{"compound": "HfFeS2", "space_group": "P-31m", "method": "DFT-LDA", "remark": "not the ground state; doubtful: it includes the strain energy of another functional's geometry", "ΔE_mix vs. P63/mmc HfS and P63/mmc FeS [meV per atom]": 186.8}